DFT results

compound; system; functional; result
pair of neutral Br and Ru atoms in vacuum; lowest electronic state found; scalar-relativistic r2SCAN; "E(next) − E(lowest) for the electron configurations found at R = 0.3 Å 0.10 eV; E(next) − E(lowest) for the electron configurations found at R = 0.5 Å 0.11 eV; E(next) − E(lowest) for the electron configurations found at R = 0.8 Å 0.19 eV; E(next) − E(lowest) for the electron configurations found at R = 0.9 Å 0.29 eV; E(next) − E(lowest) for the electron configurations found at R = 1 Å 0.12 eV; E(next) − E(lowest) for the electron configurations found at R = 1.2 Å 0.27 eV"
an isolated pair of neutral Sc and Sr atoms; lowest electronic state found; scalar-relativistic r2SCAN; "E(next) − E(lowest) for the electron configurations found at R = 2.2 Å 0.09 eV; E(next) − E(lowest) for the electron configurations found at R = 2.4 Å 0.15 eV; E(next) − E(lowest) for the electron configurations found at R = 2.6 Å 0.28 eV; E(next) − E(lowest) for the electron configurations found at R = 2.8 Å 0.47 eV; E(next) − E(lowest) for the electron configurations found at R = 3 Å 0.36 eV"
an isolated pair of neutral Mg and Tl atoms; lowest electronic state found; scalar-relativistic r2SCAN; "E(next) − E(lowest) for the electron configurations found at R = 2.4 Å 0.91 eV; E(next) − E(lowest) for the electron configurations found at R = 2.6 Å 0.68 eV; E(next) − E(lowest) for the electron configurations found at R = 2.8 Å 0.46 eV"
an isolated pair of neutral Zr and Pt atoms; lowest electronic state found; scalar-relativistic r2SCAN; "E(next) − E(lowest) for the electron configurations found at R = 1.4 Å 0.02 eV; E(next) − E(lowest) for the electron configurations found at R = 1.5 Å 0.20 eV; E(next) − E(lowest) for the electron configurations found at R = 1.6 Å 0.20 eV; E(next) − E(lowest) for the electron configurations found at R = 1.8 Å 0.19 eV; E(next) − E(lowest) for the electron configurations found at R = 2 Å 0.19 eV"